Relaxed structures from a DFT study of Sc on Si's site next to interstitial F in SiC (P63mc)

They can include metastable forms and reference structures, such as a clean host or a free molecule. Learned potentials proposed many of the starting structures, and made any amorphous part.

A periodic cell (C200FScSi199, charge +1, net moment 1 μB), relaxed in r2SCAN:
401
Lattice="15.3894 0 0 -7.6947 13.3276 0 0 0 20.1543" pbc="T T T"
Si -1.536 2.667 0
Si 1.535 2.667 0
Si 4.613 2.666 0.004
Si 7.694 2.666 0.005
Si 10.776 2.666 0.004
Si -3.075 5.333 0.002
Si 0 5.332 0
Si 3.075 5.333 0.002
Si 6.155 5.333 0.002
Si 9.234 5.333 0.002
Si -1.539 7.995 -0.001
Si 1.539 7.995 -0.001
Si -3.08 10.658 -0.002
Si 0 10.656 0.003
Si 3.079 10.658 -0.002
Si -1.541 13.324 0.004
Si 1.541 13.324 0.004
C 0 0.001 1.885
C 6.153 -0.001 1.891
C 9.236 -0.001 1.891
C -1.536 2.667 1.886
C 1.536 2.667 1.886
C 4.614 2.665 1.891
C 7.694 2.666 1.891
C 10.774 2.665 1.891
C -3.076 5.333 1.888
C 0 5.332 1.889
C 3.075 5.333 1.888
C 6.156 5.333 1.891
C 9.233 5.333 1.891
C -4.616 7.998 1.884
C -1.539 7.996 1.889
C 1.539 7.996 1.889
C 4.615 7.998 1.884
C 7.694 8.001 1.88
C -6.157 10.663 1.884
C -3.08 10.659 1.884
C 0 10.658 1.889
C 3.079 10.659 1.884
C 6.156 10.663 1.884
C -4.622 13.326 1.881
C 4.621 13.326 1.881
Si 0 1.777 2.516
Si 3.071 1.774 2.509
Si 6.155 1.778 2.513
Si 9.234 1.778 2.513
Si 12.318 1.774 2.509
Si -1.538 4.444 2.518
Si 1.537 4.444 2.518
Si 4.613 4.446 2.512
Si 7.694 4.443 2.515
Si 10.776 4.446 2.512
Si -3.078 7.11 2.517
Si 0 7.108 2.519
Si 3.077 7.11 2.517
Si 6.156 7.116 2.507
Si 9.233 7.116 2.507
Si -4.619 9.774 2.513
Si -1.541 9.772 2.516
Si 1.54 9.772 2.516
Si 4.619 9.774 2.513
Si 7.694 9.776 2.513
Si -6.159 12.439 2.514
Si -3.087 12.435 2.505
Si 0 12.434 2.508
Si 3.086 12.435 2.505
Si 6.158 12.439 2.514
C 0 1.777 4.41
C 3.067 1.772 4.398
C 6.154 1.778 4.415
C 9.235 1.778 4.415
C 12.322 1.772 4.398
C -1.539 4.444 4.414
C 1.538 4.444 4.414
C 4.613 4.446 4.405
C 7.694 4.444 4.418
C 10.775 4.446 4.405
C -3.079 7.11 4.414
C 0 7.109 4.415
C 3.078 7.11 4.414
C 6.156 7.122 4.397
C 9.233 7.122 4.397
C -4.62 9.776 4.408
C -1.541 9.774 4.413
C 1.54 9.774 4.413
C 4.62 9.776 4.408
C 7.694 9.779 4.408
C -6.16 12.439 4.409
C -3.093 12.432 4.393
C 0 12.435 4.401
C 3.092 12.432 4.393
C 6.159 12.439 4.409
Si 0 0.001 5.033
Si -1.535 2.666 5.032
Si 1.534 2.666 5.032
Si 4.597 2.663 5.004
Si 7.694 2.667 5.033
Si 10.792 2.663 5.004
Si -3.076 5.334 5.035
Si 0 5.333 5.037
Si 3.075 5.334 5.035
Si 6.15 5.352 5.004
Si 9.239 5.352 5.004
Si -4.617 8.003 5.029
Si -1.539 7.997 5.036
Si 1.539 7.997 5.036
Si 4.617 8.003 5.029
Si 7.694 8.006 5.026
Si -6.158 10.665 5.032
Si -3.084 10.659 5.028
Si 0 10.659 5.03
Si 3.083 10.659 5.028
Si 6.157 10.665 5.032
Si -4.625 13.326 5.026
Si -1.558 13.312 4.99
Si 1.557 13.312 4.99
Si 4.624 13.326 5.026
C 0 0.002 6.924
C 3.073 0 6.92
C 12.316 0 6.92
C -1.53 2.665 6.922
C 1.53 2.665 6.922
C 4.573 2.657 6.881
C 10.816 2.657 6.881
C -3.077 5.334 6.928
C 0 5.333 6.928
C 3.076 5.334 6.928
C 6.146 5.38 6.878
C 9.243 5.38 6.878
C -4.616 8.01 6.919
C -1.54 7.999 6.927
C 1.539 7.999 6.927
C 4.616 8.01 6.919
C 7.694 8.008 6.917
C -6.158 10.667 6.923
C -3.088 10.657 6.918
C 0 10.661 6.925
C 3.087 10.657 6.918
C 6.157 10.667 6.923
C -1.58 13.291 6.866
C 1.579 13.291 6.866
C 7.694 2.658 6.979
Si 7.694 0.732 7.408
Si 4.607 0.889 7.536
Si 10.782 0.889 7.536
Si 6.013 3.642 7.482
Si 9.376 3.642 7.482
Si 7.694 6.236 7.539
Si -1.554 11.527 7.545
Si 1.553 11.527 7.545
Si 1.534 0.891 7.555
Si 13.854 0.891 7.555
Si 0 3.556 7.557
Si 3.053 3.556 7.558
Si 12.336 3.556 7.558
Si -1.537 6.223 7.559
Si 1.536 6.223 7.559
Si 4.604 6.246 7.555
Si 10.785 6.246 7.555
Si -3.08 8.887 7.554
Si 0 8.881 7.557
Si 3.079 8.887 7.554
Si 6.155 8.894 7.553
Si 9.234 8.894 7.553
Si -4.621 11.552 7.553
Si 4.621 11.552 7.553
Si 7.694 11.555 7.555
Sc 7.694 2.631 9.19
C 7.694 0.465 9.264
C 5.936 3.706 9.333
C 9.452 3.706 9.333
C 4.625 0.899 9.44
C 10.764 0.899 9.44
C 7.694 6.232 9.437
C -1.559 11.513 9.449
C 1.558 11.513 9.449
C 1.537 0.891 9.452
C 13.852 0.891 9.452
C 0 3.557 9.453
C 3.044 3.552 9.458
C 12.345 3.552 9.458
C -1.537 6.223 9.454
C 1.536 6.223 9.454
C 4.596 6.267 9.451
C 10.793 6.267 9.451
C -3.075 8.891 9.45
C 0 8.881 9.454
C 3.074 8.891 9.45
C 6.155 8.897 9.45
C 9.234 8.897 9.45
C -4.619 11.557 9.452
C 4.619 11.557 9.452
C 7.694 11.556 9.452
Si 0 0.001 10.077
Si 3.073 0.005 10.075
Si 12.316 0.005 10.075
Si -1.525 2.668 10.08
Si 1.524 2.668 10.08
Si 4.596 2.686 10.071
Si 10.793 2.686 10.071
Si -3.076 5.338 10.074
Si 0 5.333 10.077
Si 3.075 5.338 10.074
Si 6.132 5.371 10.057
Si 9.256 5.371 10.057
Si -4.612 8.019 10.078
Si -1.54 7.997 10.078
Si 1.54 7.997 10.078
Si 4.611 8.019 10.078
Si 7.694 8.009 10.07
Si -6.16 10.669 10.076
Si -3.097 10.65 10.082
Si 0 10.651 10.079
Si 3.096 10.65 10.082
Si 6.159 10.669 10.076
Si -1.584 13.279 10.089
Si 1.584 13.279 10.089
F 7.694 2.202 11.02
C 0 0.003 11.967
C 3.08 0.004 11.967
C 6.159 0.014 11.984
C 9.23 0.014 11.984
C 12.308 0.004 11.967
C -1.537 2.667 11.969
C 1.537 2.667 11.97
C 4.631 2.667 11.977
C 10.758 2.667 11.977
C 0 5.333 11.967
C 3.081 5.332 11.967
C 6.155 5.33 11.958
C 9.234 5.33 11.958
C 12.308 5.332 11.967
C -4.617 8.003 11.968
C -1.54 7.999 11.966
C 1.539 7.999 11.966
C 4.616 8.003 11.968
C 7.694 7.999 11.962
C -6.156 10.666 11.966
C -3.08 10.663 11.97
C 0 10.668 11.969
C 3.08 10.663 11.97
C 6.156 10.666 11.966
C 7.694 2.639 12.416
Si 0 1.778 12.603
Si 3.072 1.782 12.602
Si 12.317 1.782 12.602
Si -1.539 4.445 12.599
Si 1.538 4.445 12.599
Si 4.616 4.446 12.606
Si 10.773 4.446 12.606
Si 7.694 4.505 12.646
Si -3.079 7.11 12.598
Si 0 7.109 12.598
Si 3.078 7.11 12.598
Si 6.154 7.115 12.595
Si 9.235 7.115 12.595
Si -4.621 9.776 12.603
Si -1.54 9.774 12.6
Si 1.539 9.774 12.6
Si 4.62 9.776 12.603
Si 7.694 9.777 12.597
Si -6.157 12.441 12.598
Si -3.084 12.434 12.608
Si 0 12.439 12.618
Si 3.084 12.434 12.608
Si 6.157 12.441 12.598
Si 6.077 1.743 12.754
Si 9.312 1.743 12.754
C 0 1.777 14.496
C 3.074 1.778 14.499
C 12.315 1.778 14.499
C -1.539 4.443 14.494
C 1.539 4.443 14.494
C 4.617 4.438 14.504
C 7.694 4.441 14.531
C 10.771 4.438 14.504
C -3.078 7.107 14.493
C 0 7.108 14.492
C 3.078 7.107 14.493
C 6.156 7.103 14.492
C 9.233 7.103 14.492
C -4.619 9.772 14.496
C -1.539 9.774 14.495
C 1.539 9.774 14.495
C 4.619 9.772 14.496
C 7.694 9.772 14.491
C -6.156 12.439 14.493
C -3.081 12.434 14.502
C 0 12.443 14.513
C 3.08 12.434 14.502
C 6.156 12.439 14.493
C 6.121 1.757 14.602
C 9.267 1.757 14.602
Si 0 0 15.118
Si 3.074 -0.001 15.122
Si 12.315 -0.001 15.122
Si -1.535 2.668 15.12
Si 1.535 2.668 15.12
Si -3.076 5.332 15.121
Si 0 5.332 15.117
Si 3.075 5.332 15.121
Si 6.149 5.333 15.135
Si 9.24 5.332 15.135
Si -1.539 7.995 15.117
Si 1.538 7.995 15.117
Si 4.617 7.994 15.117
Si 7.694 7.995 15.116
Si 10.772 7.994 15.117
Si -3.081 10.656 15.122
Si 0 10.658 15.125
Si 3.08 10.656 15.122
Si 6.157 10.661 15.117
Si 9.232 10.661 15.117
Si 4.593 2.669 15.163
Si 7.694 2.655 15.172
Si 10.796 2.669 15.163
Si -1.549 13.305 15.164
Si 1.548 13.305 15.164
C 0 0 17.005
C 3.077 -0.001 17.009
C 12.312 -0.001 17.009
C -1.538 2.667 17.008
C 1.538 2.667 17.008
C 4.606 2.67 17.036
C 7.694 2.664 17.041
C 10.783 2.67 17.036
C -3.077 5.331 17.009
C 0 5.331 17.005
C 3.076 5.331 17.009
C 6.153 5.33 17.018
C 9.236 5.33 17.018
C -1.539 7.995 17.005
C 1.539 7.995 17.005
C 4.617 7.994 17.005
C 7.694 7.995 17.004
C 10.772 7.994 17.005
C -6.157 10.661 17.004
C -3.078 10.659 17.009
C 0 10.658 17.012
C 3.078 10.659 17.009
C 6.156 10.661 17.004
C -1.541 13.315 17.037
C 1.54 13.315 17.037
Si 1.537 0.889 17.637
Si 13.852 0.889 17.637
Si 0 3.555 17.637
Si -1.538 6.22 17.637
Si 1.537 6.22 17.637
Si 4.614 6.22 17.641
Si 7.694 6.22 17.641
Si 10.775 6.22 17.641
Si -3.078 8.882 17.636
Si 0 8.881 17.638
Si 3.078 8.882 17.636
Si 6.155 8.885 17.634
Si 9.234 8.885 17.634
Si -4.618 11.548 17.636
Si 4.617 11.548 17.636
Si 7.694 11.55 17.635
Si 4.612 0.886 17.651
Si 7.694 0.88 17.659
Si 10.777 0.886 17.651
Si 3.069 3.558 17.65
Si 6.15 3.556 17.655
Si 9.238 3.556 17.655
Si 12.319 3.558 17.65
Si -1.54 11.54 17.651
Si 1.539 11.54 17.651
C 1.537 0.89 19.53
C 4.615 0.887 19.54
C 7.694 0.886 19.546
C 10.774 0.887 19.54
C 13.851 0.89 19.53
C 0 3.556 19.531
C 3.074 3.556 19.54
C 6.154 3.555 19.543
C 9.235 3.555 19.543
C 12.315 3.556 19.54
C -1.538 6.22 19.531
C 1.538 6.22 19.531
C 4.615 6.219 19.534
C 7.694 6.22 19.534
C 10.774 6.219 19.534
C -3.078 8.883 19.529
C 0 8.882 19.532
C 3.077 8.883 19.529
C 6.155 8.885 19.528
C 9.234 8.885 19.528
C -4.617 11.549 19.529
C -1.539 11.545 19.541
C 1.539 11.545 19.541
C 4.617 11.549 19.529
C 7.694 11.551 19.529
Si 7.694 7.999 20.149
Si -6.157 10.662 20.15
Si 6.156 10.662 20.15
Si 0 0 20.151
Si -4.616 7.997 20.151
Si 4.616 7.997 20.151
Si -4.621 13.326 20.151
Si 4.621 13.326 20.151

A periodic cell (C200FScSi199), relaxed in r2SCAN:
401
Lattice="15.3894 0 0 -7.6947 13.3276 0 0 0 20.1543" pbc="T T T"
Si -1.535 2.667 -0.001
Si 1.536 2.667 -0.002
Si 4.614 2.665 0.004
Si 7.694 2.666 0.007
Si 10.776 2.666 0.005
Si -3.074 5.334 0.004
Si 0 5.332 0
Si 3.074 5.333 0.003
Si 6.154 5.334 0.005
Si 9.235 5.334 0.005
Si -4.614 7.999 -0.001
Si -1.538 7.997 0
Si 1.538 7.996 0
Si 4.614 7.999 0
Si -3.079 10.66 -0.002
Si -0.001 10.658 0.003
Si 3.078 10.659 0
Si -1.541 13.326 0.004
Si 1.54 13.325 0.005
C 0 0 1.884
C 6.153 -0.001 1.89
C -1.536 2.666 1.884
C 1.536 2.666 1.884
C 4.614 2.664 1.89
C 7.694 2.666 1.891
C 10.775 2.664 1.89
C -3.075 5.333 1.889
C 0 5.331 1.889
C 3.074 5.333 1.888
C 6.155 5.334 1.89
C 9.233 5.334 1.89
C -4.615 7.999 1.884
C -1.539 7.997 1.889
C 1.538 7.996 1.889
C 4.614 7.999 1.885
C 7.694 8.002 1.88
C -6.157 10.662 1.884
C -3.079 10.659 1.884
C -0.001 10.659 1.888
C 3.078 10.659 1.885
C 6.156 10.662 1.884
C -4.621 13.325 1.879
C 1.54 13.326 1.89
C 4.621 13.325 1.88
Si 0 1.776 2.515
Si 3.07 1.773 2.508
Si 6.156 1.777 2.518
Si 9.232 1.777 2.517
Si 12.319 1.773 2.507
Si -1.538 4.442 2.519
Si 1.537 4.442 2.519
Si 4.612 4.445 2.513
Si 7.694 4.442 2.517
Si 10.776 4.445 2.513
Si -3.078 7.109 2.519
Si -0.001 7.108 2.52
Si 3.077 7.109 2.519
Si 6.155 7.116 2.509
Si 9.233 7.117 2.507
Si -4.618 9.775 2.515
Si -1.54 9.773 2.519
Si 1.539 9.773 2.519
Si 4.617 9.774 2.516
Si 7.694 9.776 2.514
Si -6.158 12.438 2.514
Si -3.085 12.435 2.508
Si -0.001 12.435 2.513
Si 3.084 12.435 2.509
Si 6.157 12.438 2.514
C -0.001 1.774 4.408
C 3.065 1.77 4.395
C 6.154 1.776 4.415
C 9.233 1.776 4.414
C 12.325 1.769 4.393
C -1.539 4.442 4.414
C 1.537 4.442 4.414
C 4.612 4.444 4.403
C 7.694 4.443 4.414
C 10.776 4.445 4.402
C -3.079 7.109 4.414
C -0.001 7.108 4.416
C 3.077 7.109 4.414
C 6.155 7.122 4.395
C 9.233 7.124 4.393
C -4.62 9.775 4.408
C -1.541 9.773 4.414
C 1.539 9.773 4.414
C 4.618 9.775 4.409
C 7.694 9.778 4.408
C -6.16 12.437 4.408
C -3.091 12.432 4.395
C -0.001 12.434 4.403
C 3.089 12.432 4.395
C 6.158 12.437 4.408
Si -1.536 2.663 5.032
Si 1.534 2.663 5.032
Si 4.596 2.659 5.004
Si 7.694 2.665 5.047
Si 10.793 2.658 5.001
Si -3.078 5.331 5.038
Si -0.001 5.331 5.04
Si 3.076 5.332 5.038
Si 6.15 5.351 5.005
Si 9.237 5.353 5.001
Si -4.618 8.001 5.032
Si -1.54 7.996 5.04
Si 1.538 7.997 5.04
Si 4.616 8.001 5.033
Si 7.694 8.004 5.028
Si -3.083 10.66 5.032
Si -0.001 10.66 5.038
Si 3.081 10.66 5.033
Si 6.156 10.663 5.034
Si 9.232 10.663 5.034
Si -4.624 13.324 5.028
Si -1.555 13.313 5.004
Si 1.553 13.314 5.005
Si 4.622 13.324 5.028
Si 7.694 13.326 5.034
C 10.823 2.649 6.866
C -1.53 2.662 6.92
C 1.527 2.661 6.919
C 4.566 2.652 6.873
C -3.078 5.331 6.929
C -0.001 5.33 6.928
C 3.075 5.332 6.929
C 6.141 5.379 6.874
C 9.244 5.384 6.866
C -4.616 8.007 6.92
C -1.541 7.996 6.928
C 1.538 7.997 6.928
C 4.614 8.007 6.921
C 7.693 8.003 6.918
C -3.088 10.655 6.919
C -0.001 10.66 6.929
C 3.085 10.655 6.921
C 6.156 10.663 6.923
C 9.23 10.663 6.922
C -4.624 13.324 6.918
C -1.577 13.291 6.873
C 1.573 13.292 6.874
C 4.621 13.324 6.918
C 7.693 13.325 6.922
C 7.693 2.665 6.97
Si 7.692 0.718 7.478
Si 4.609 0.884 7.538
Si 10.777 0.885 7.537
Si 6.007 3.638 7.478
Si 9.387 3.643 7.467
Si 7.694 6.226 7.537
Si 1.534 0.886 7.554
Si 13.852 0.887 7.555
Si -0.001 3.551 7.557
Si 3.051 3.551 7.558
Si 12.334 3.551 7.559
Si -1.539 6.22 7.561
Si 1.536 6.22 7.561
Si 4.606 6.241 7.56
Si 10.78 6.241 7.559
Si -3.081 8.886 7.557
Si -0.001 8.882 7.561
Si 3.079 8.886 7.558
Si 6.155 8.888 7.555
Si 9.233 8.888 7.555
Si -4.621 11.548 7.554
Si -1.555 11.53 7.558
Si 1.552 11.531 7.56
Si 4.619 11.548 7.555
Si 7.693 11.55 7.555
Sc 7.698 2.668 9.172
C 7.691 0.591 9.313
C 5.896 3.7 9.313
C 9.514 3.716 9.279
C 4.618 0.889 9.436
C 10.766 0.892 9.437
C 7.694 6.213 9.437
C 1.534 0.885 9.451
C 13.852 0.885 9.452
C 3.028 3.548 9.455
C 12.361 3.547 9.457
C -0.001 3.554 9.452
C -1.537 6.221 9.455
C 1.535 6.221 9.455
C 4.599 6.263 9.458
C 10.791 6.267 9.457
C -3.079 8.885 9.452
C -0.001 8.881 9.455
C 3.077 8.885 9.453
C 6.156 8.888 9.452
C 9.231 8.888 9.452
C -4.622 11.548 9.451
C -1.57 11.511 9.455
C 1.567 11.514 9.458
C 4.619 11.55 9.452
C 7.693 11.55 9.451
Si 3.077 0 10.068
Si 12.308 0.002 10.07
Si -1.521 2.663 10.078
Si 1.52 2.663 10.077
Si 4.585 2.679 10.053
Si 10.799 2.683 10.051
Si -3.077 5.332 10.072
Si -0.001 5.33 10.075
Si 3.074 5.332 10.072
Si 6.13 5.346 10.058
Si 9.262 5.346 10.051
Si -4.611 8.014 10.078
Si -1.541 7.997 10.075
Si 1.539 7.997 10.076
Si 4.609 8.012 10.078
Si 7.694 7.993 10.07
Si -3.09 10.647 10.077
Si 3.087 10.648 10.078
Si -0.001 10.659 10.072
Si 6.157 10.663 10.074
Si 9.229 10.663 10.074
Si -1.543 13.294 10.053
Si 1.538 13.298 10.058
Si 7.693 13.324 10.074
F 7.881 2.773 11.032
C 3.079 0.001 11.963
C 6.16 0.007 11.964
C 9.226 0.013 11.973
C 12.307 0.002 11.965
C 15.388 -0.001 11.966
C -1.538 2.664 11.97
C 1.534 2.664 11.969
C 4.624 2.666 11.964
C 10.753 2.664 11.971
C -0.001 5.33 11.967
C 3.08 5.329 11.967
C 6.163 5.318 11.973
C 9.222 5.315 11.971
C 12.306 5.328 11.968
C -4.618 7.999 11.97
C -1.541 7.996 11.967
C 1.538 7.997 11.967
C 4.616 7.999 11.97
C 7.694 7.992 11.965
C -3.082 10.659 11.969
C -0.001 10.666 11.967
C 3.08 10.66 11.97
C 6.155 10.662 11.966
C 9.232 10.662 11.966
C 7.699 2.668 12.443
Si -0.002 1.775 12.601
Si 3.074 1.778 12.594
Si 12.31 1.78 12.595
Si -1.541 4.442 12.596
Si 1.538 4.442 12.596
Si 4.618 4.441 12.605
Si 10.767 4.439 12.607
Si -3.08 7.107 12.596
Si -0.001 7.108 12.595
Si 3.077 7.107 12.596
Si 6.152 7.108 12.597
Si 9.236 7.106 12.595
Si -4.62 9.774 12.601
Si -1.54 9.774 12.596
Si 1.538 9.774 12.596
Si 4.618 9.774 12.601
Si 7.694 9.772 12.594
Si -6.157 12.439 12.594
Si -3.079 12.436 12.594
Si -0.001 12.442 12.605
Si 3.076 12.436 12.597
Si 6.154 12.44 12.594
Si 6.094 1.741 12.692
Si 9.3 1.735 12.741
Si 7.691 4.521 12.741
C 0.001 1.777 14.496
C 3.079 1.779 14.494
C 12.314 1.779 14.497
C -1.54 4.443 14.494
C 1.539 4.443 14.493
C 4.621 4.442 14.507
C 10.768 4.44 14.51
C -3.078 7.108 14.494
C 0 7.108 14.492
C 3.077 7.108 14.494
C 6.153 7.11 14.498
C 9.236 7.11 14.497
C -4.617 9.775 14.496
C -1.539 9.774 14.493
C 1.538 9.774 14.494
C 4.617 9.774 14.496
C 7.695 9.773 14.492
C -6.155 12.44 14.491
C -3.076 12.439 14.494
C 0.002 12.443 14.507
C 3.078 12.437 14.498
C 6.155 12.44 14.492
C 6.141 1.769 14.565
C 9.264 1.76 14.598
C 7.695 4.478 14.598
Si 0 0 15.115
Si 3.078 0.001 15.115
Si 12.313 0 15.117
Si -1.536 2.667 15.117
Si 1.538 2.667 15.116
Si 4.605 2.67 15.146
Si -3.076 5.332 15.121
Si 0 5.332 15.115
Si 3.076 5.332 15.12
Si -4.615 7.999 15.117
Si -1.539 7.996 15.115
Si 1.538 7.996 15.115
Si 4.614 7.999 15.118
Si 7.695 7.998 15.117
Si -6.156 10.663 15.115
Si -3.078 10.662 15.116
Si 0 10.66 15.12
Si 3.078 10.659 15.118
Si 6.156 10.663 15.115
Si -1.541 13.315 15.146
Si 7.699 2.668 15.175
Si 10.794 2.669 15.159
Si 6.142 5.348 15.159
Si 9.247 5.348 15.159
Si 1.546 13.308 15.159
C 0 0 17.003
C 3.079 0.001 17.005
C 12.311 0 17.007
C -1.538 2.667 17.007
C 1.539 2.667 17.006
C 4.611 2.669 17.027
C 7.695 2.666 17.045
C 10.783 2.67 17.035
C -3.075 5.333 17.011
C 0 5.332 17.004
C 3.076 5.333 17.01
C 6.147 5.338 17.035
C 9.243 5.338 17.035
C -4.615 7.997 17.007
C -1.538 7.997 17.004
C 1.538 7.996 17.005
C 4.615 7.997 17.007
C 7.695 7.997 17.007
C -6.156 10.663 17.003
C -3.077 10.662 17.006
C 0 10.66 17.01
C 3.077 10.661 17.007
C 6.156 10.663 17.003
C -1.539 13.321 17.027
C 1.54 13.317 17.035
Si 1.538 0.889 17.633
Si 4.615 0.888 17.645
Si 10.776 0.887 17.649
Si 13.852 0.889 17.634
Si 0.001 3.556 17.635
Si 3.073 3.557 17.645
Si 12.319 3.559 17.649
Si -1.537 6.221 17.636
Si 1.537 6.221 17.636
Si 4.609 6.224 17.649
Si 7.695 6.224 17.649
Si 10.78 6.225 17.649
Si -3.076 8.886 17.635
Si 0 8.883 17.636
Si 3.077 8.885 17.636
Si 6.155 8.886 17.635
Si 9.235 8.886 17.634
Si -1.539 11.545 17.645
Si 1.539 11.542 17.649
Si 4.617 11.55 17.635
Si -4.617 11.55 17.633
Si 7.695 11.551 17.633
Si 7.695 0.882 17.657
Si 6.15 3.558 17.657
Si 9.24 3.558 17.659
C 1.538 0.89 19.528
C 4.616 0.888 19.536
C 7.695 0.887 19.545
C 10.774 0.888 19.539
C 13.851 0.89 19.528
C 0 3.556 19.529
C 3.075 3.556 19.537
C 6.154 3.555 19.545
C 9.235 3.555 19.546
C 12.315 3.557 19.54
C -1.537 6.221 19.531
C 1.537 6.221 19.531
C 4.612 6.222 19.54
C 7.694 6.222 19.539
C 10.777 6.222 19.54
C -3.076 8.885 19.529
C 0 8.884 19.531
C 3.076 8.884 19.529
C 6.154 8.886 19.528
C 9.235 8.886 19.528
C -4.617 11.55 19.528
C -1.539 11.548 19.537
C 1.538 11.546 19.54
C 4.616 11.549 19.528
C 7.694 11.551 19.528
Si -4.62 13.326 20.15
Si 0 0 20.15
Si 7.694 8.001 20.151
Si -6.156 10.662 20.15
Si 6.155 10.662 20.15
Si 4.62 13.326 20.151
